Simulation summary

Calculations on a beryllium–oxygen defect pair (BeB–ON) in hexagonal BN (at the measured lattice, charge 0, atom: Be with 2 N at 1.53 Å and 1 O at 1.58 Å, part of the defect) with r²SCAN yield a Be Bader charge q (ground state) of 1.67 e. Calculations on Be on In's site next to O on P's site in zinc-blende InP (F-43m) (charge 0, atom: Be with 3 P at 2.14 Å, part of the defect) with r²SCAN yield a Be Bader charge q (ground state) of 1.57 e. With r²SCAN, we obtain for a boron–fluorine defect pair (BBe–FO) in wurtzite BeO (charge state -2) a Bader charge of one Be atom 3.5 Å from the defect center of 1.72 e, a Bader charge of one Be atom 4.0 Å from the defect center of 1.72 e and a Bader charge of one O atom 4.7 Å from the defect center of -1.69 e.